According to the study of a defect in HSE06 (with r2SCAN+rVV10's lattice and size correction), a Zr dopant on a Cd site in CdAlSbS in R3m has a defect's donor level by HSE06, below the conduction-band bottom of 0.02 eV and a defect's deepest level by HSE06, from the nearer band edge of 0.26 eV.

According to r²SCAN, ordered Mg0.5Zn0.5S in P-4m2 has a volume of 21.1 Å³/atom.

According to PET-MAD corrected by r2SCAN, by classical dynamics, tantalum ruthenium boride (Ta3Ru5B2) in P4/mbm (temperature: 1600) has a mean linear thermal expansion from 300 K to 1600 K in dynamics under a potential corrected by DFT of 7.8 10⁻⁶/K.

According to r2SCAN+rVV10, the (1 0 2) surface plane of silver zinc indium telluride (AgZn2InTe4) in I-4 has a surface energy of 0.42 J/m2.

At the r2SCAN (on a learned potential's structures, which DFT didn't relax again where its forces were small, with any size correction from that potential's own relaxations) level, La2Zr2O7 in Fd-3m shows a migration barrier for interstitial Cu along the easiest path of 1.168 eV.

At the r²SCAN level, MnRh16Pt7 intermetallic in Cm shows a density of 14.97 g/cm³, an energy above competing phases of 37 meV/atom, a cohesive energy of 5.48 eV/atom and a states at Fermi level of 1.38 per eV per atom.

At the r2SCAN+U level, FeCr8Mo7F48 in R-3 shows a bulk modulus of 33 GPa.

According to HSE, bismuth magnesium oxide (Bi2MgO5) in Pbca has a computed band gap of 1.83 eV.

According to DFT-LDA, Y8C3O2 in C2/m has a volume of 18.6 Å³/atom.

According to r²SCAN, the (21-30) surface of LuPt2B in P6222 has a surface energy of 1.91 J/m2.

According to r²SCAN, niobium aluminum carbide (Nb3Al3C) in Fd-3m has a computed band gap of 0.00 eV.

At the r2SCAN+U level, indium tin vanadium oxide (In7SnV8O28) in C2 shows a volume of 13.4 Å³/atom.